Calculated properties

Q: What does r²SCAN give for SrAg₄Cd(041) surface (space group Cmmm, #65)?
A: The surface energy is 0.81 J/m2.